Simulation summary

Calculations on K2PtP2 (Cmcm) with DFT-r2SCAN yield an ε∞ (r2SCAN) of 8.24. Calculations on Ruddlesden–Popper Sr3Ti2O7 (I4/mmm) with DFT-r2SCAN yield a theoretical density of 5.05 g cm⁻³, an energy above the convex hull of competing phases of -2 meV per atom and a cohesion energy of 6.27 eV per atom. Calculations on Rb₂Co₂O₅ (C2) with r2SCAN+U yield a calculated Eg of 1.70 eV. With r2SCAN+U, we obtain for CoSi(BO3)2 (R-3) a cell volume per atom of 8.2 A^3/atom. With DFT-HSE06, we obtain for Hf₂Ta₂O₉ (P1) a calculated minimum direct energy gap of 5.00 eV, a theoretical density of 10.70 g cm⁻³ and an energy above the convex hull of competing phases of 32 meV per atom. With DFT-PBE, we obtain for SmNi₂Zn (R3̄m) (remark: 4f moments left out) a magnetic moment per atom of 0.00 μ_B/atom. Calculations on TcCoB₂ (Pnma) with DFT-r2SCAN yield a theoretical density of 8.36 g cm⁻³, an energy above the convex hull of competing phases of 110 meV per atom, a cohesion energy of 6.09 eV per atom and a density of states at the Fermi energy of 0.44 per eV per atom. Calculations on K₃P (P6₃/mmc) (gap: G0W0, wavelength: 589, thickness: 500) with r2SCAN+rVV10 with independent particles and G0W0's gap, at long wavelengths yield an independent-particle refractive index in the long-wavelength limit of 2.38 and a zero-frequency birefringence at the independent-particle level of 0.154. Calculations on KMgAlF6 (P4mm) with DFT-HSE06 yield a calculated Eg of 8.32 eV. With DFT-HSE06, we obtain for PbThCl8 (Cm) a calculated minimum direct energy gap of 4.22 eV. Calculations on CaBeO₂ (I4̄2d) with DFT-r2SCAN yield a cell volume per atom of 10.1 A^3/atom. Calculations on LaVO₃ (C2/c) with r2SCAN+U+rVV10 yield a highest magnetic moment on any atom of 1.45 μ_B, a magnetization of 0.00 T and a ferromagnetic stabilization energy relative to the lowest competing magnetic order of -27 meV per magnetic atom. When LaVO3 (distorted perovskite) is measured, the ordered moment is 1.3 μB (for V, 4.2 K, neutron diffraction).